Calculated properties

| compound | space group | theory | result |
|---|---|---|---|
| tetragonal IrCuSn4 | P4/mmm, No. 123 | r2SCAN | density of states within about 0.2 eV of the Fermi energy 0.337 states/eV per atom; free-carrier plasma energy averaged over all directions 5.201 eV; basal-plane Drude plasma energy ħω_p 4.857 eV; orientation-averaged ρλ product 16.06 10⁻¹⁶ Ω m²; resistivity–mean free path product in the basal plane 18.54 10⁻¹⁶ Ω m²; ρ_0 × λ (∥ c) 12.67 10⁻¹⁶ Ω m² |
| rhombohedral In5Ga2P7 | R3m, No. 160 | PET-OMAD-S (machine-learned potential) | frequency of the lowest Γ-point optical mode (negative values denote imaginary frequencies) 31.65 cm-1; orientation-averaged phonon thermal conductivity at room temperature 26.78 W m-1 K-1; lattice thermal conductivity perpendicular to the c axis at room temperature 28.54 W m-1 K-1; c-axis phonon thermal conductivity κ_ph at room temperature 23.27 W m-1 K-1; average κ_L at room temperature (isotopically pure) 27.05 W m-1 K-1 |